{"formula": "InCu2ScO4", "sg": "C2/m, #12", "xc": "DFT (PBEsol)", "shortest distance from O to its first shell of neighbours [Å]": 1.817, "longest distance from O to its first shell of neighbours [Å]": 1.824}